Within rev-vdW-DF2, trigonal AlAg [P3m1] is found to have a density of states N(E) averaged over approximately E_F ± 0.4 eV of 0.290 states/eV per atom.
tetragonal AlZn3 [P4/mmm] was studied in LDA, where its density of states N(E) averaged over approximately E_F ± 0.4 eV equals 0.310 states/eV per atom.